Calculated properties

## cubic TiNb2V intermetallic (F-43m), (110) face, 9.0 Å thick film
BEEF-vdW results
density of states within about 0.2 eV of the Fermi level: 1.657 states/eV per atom
spin polarisation near the Fermi level: -5.51 %
largest spin moment on one atom: 1.670 μB

## orthorhombic SrCa2Zn2 intermetallic (Cmmm), (100) face, 6.6 Å thick film
HSE06 results
remark: doubtful
density of states within about 0.2 eV of the Fermi level: 0.677 states/eV per atom

## MoReS3Se (Cm)
HSE06+D3(BJ) results
density of states within about 0.2 eV of the Fermi level: 0.346 states/eV per atom

## MnPd4Cu4 intermetallic, (110)-cut slab, approximately 11 Å thick, indexed in the ordered unit cell, with Zn on the outermost Cu sites
PBEsol results
density of states within about 0.2 eV of the Fermi level: 0.383 states/eV per atom
spin polarisation near the Fermi level: 6.59 %
largest spin moment on one atom: 3.705 μB

## tetragonal Co4ZnGa3 intermetallic (P4/mmm)
LDA results
density of states within about 0.2 eV of the Fermi level: 0.400 states/eV per atom

## Nb2RhCo2 (P4/mbm)
r2SCAN results
density of states within about 0.2 eV of the Fermi level: 0.756 states/eV per atom

## rhombohedral LaYSeS (11-20) (R3m), 8.0 Å thick film
r2SCAN+SOC results
density of states within about 0.2 eV of the Fermi level: 0.613 states/eV per atom

## tetragonal Np2Ni2In intermetallic (P4/mbm), (100) face, 7.0 Å thick film
PBEsol results
remark: not the ground state
density of states within about 0.2 eV of the Fermi level: 3.017 states/eV per atom
spin polarisation near the Fermi level: 77.76 %

## trigonal barium yttrium platinum phosphide BaYPt2P2 (11-20) (P-3m1), 4.1 Å thick film
WC results
remark: doubtful
density of states within about 0.2 eV of the Fermi level: 0.406 states/eV per atom

## cubic lanthanum oxide LaO (I-43m)
TM results
density of states within about 0.2 eV of the Fermi level: 0.722 states/eV per atom

## tetragonal NbVFe2 intermetallic (P4/mmm), (110) face, 7.9 Å thick film
r2SCAN results
remark: doubtful
density of states within about 0.2 eV of the Fermi level: 0.913 states/eV per atom
spin polarisation near the Fermi level: -28.08 %
largest spin moment on one atom: 2.282 μB

## cubic TiTaMoRh intermetallic (F-43m), (110) face, 8.8 Å thick film
MGGAC results
density of states within about 0.2 eV of the Fermi level: 0.629 states/eV per atom

## monoclinic zirconium nitride Zr4N5 (001) (C2/m), 13.6 Å thick film
r2SCAN results
density of states within about 0.2 eV of the Fermi level: 0.212 states/eV per atom

## MgScHf (P4/nmm), (100) surface, 6.3 Å film
HSE06 results
remark: doubtful
density of states within about 0.2 eV of the Fermi level: 0.893 states/eV per atom

## Ta4Cr intermetallic, (100)-cut slab, ~7 Å thick ({210} of the parent cubic lattice), outermost Ta replaced by Hf
SCAN+rVV10 results
density of states within about 0.2 eV of the Fermi level: 1.253 states/eV per atom

## orthorhombic Ta2Rh3 intermetallic (Fdd2), (010) face, 9.8 Å thick film
HSE06 results
density of states within about 0.2 eV of the Fermi level: 0.645 states/eV per atom